{"compound": "NiCoSe6", "space_group": "P-1, triclinic", "method": "r2SCAN", "Co–Se nearest-neighbor distance [Å]": 2.33, "d_NN(Se–Se) [Å]": 2.37, "Ni–Se nearest-neighbor distance [Å]": 2.39}
{"compound": "Ti5MnSb2", "space_group": "I4/mcm, tetragonal", "method": "r2SCAN", "ω_p [eV]": 2.63, "square root of the mean-square Fermi velocity [×10⁵ m/s]": 2.27, "resistivity–mean free path product (ρλ) [×10⁻¹⁶ Ω m²]": 18.4, "min. plasma freq. [eV]": 1.93, "max. plasma freq. [eV]": 3.65, "resistivity–mean free path product along the best axis [×10⁻¹⁶ Ω m²]": 10.1}
{"compound": "clinopyroxene CoGeO3", "method": "r2SCAN+U", "ρ_calc [g cm⁻³]": 5.38}
{"compound": "WNi2Cu", "space_group": "P4/mmm, tetragonal", "method": "r2SCAN", "density of states at the Fermi level with spin-orbit coupling [per eV per atom]": 0.52, "atomisation energy per atom including spin-orbit effects [eV atom⁻¹]": 5.10}